DFT results

Q: What does PBEsol give for Zn on Si's site in diamond cubic Si (Fd-3m) (charge -2)?
A: The radial distance R of the 4 nearest Si atoms from Zn is 2.32 Å and the harmonic zinc–silicon stretch constant for the 4 closest silicon atoms is 6.6 eV/Å².

Task: estimate the PBEsol result for a Zn-on-C substitution in zincblende silicon carbide (q = +1, spin state 2S = 3) (remark: its small supercell probably lowers the symmetry; from a small supercell, whose images affect the defect strongly).
Answer: radial distance R of the 4 nearest Si atoms from Zn 2.20 Å and harmonic zinc–silicon stretch constant for the 4 closest silicon atoms 10.7 eV/Å²